According to rev-vdW-DF2, the dissociation of adsorbed N2H4 into 2 adsorbed NH2 on Rh(111) at an acac precoverage of 1.3 nm⁻² (1.57 nm² cell, acac: acetylacetonate) has a d_TS(N–N) of the breaking bond of 2.15 Å, an abs(ν_imag) at the TS, rigid slab of 185 cm⁻¹, a net adsorbate charge at the transition state from Bader analysis of -0.10 e and a ΔE_ZPE‡ for the forward reaction of -0.14 eV.